DFT results

formula  system  method  remark  ⁷¹Ga quadrupole coupling constant (C_Q) [MHz]
glassy InGaZnO4  Ga atom (bonded to 4 O; 3.93 Å from the defect) at an O vacancy (charge +2; the missing O was bonded to 2 In and 1 Ga; nearest metals In at 2.3 Å, In at 2.5 Å, Ga at 3.0 Å, In at 3.2 Å and Ga at 3.4 Å)  LAK on r2SCAN geometries  such values missed their lab check; a learned potential made the glass  16.4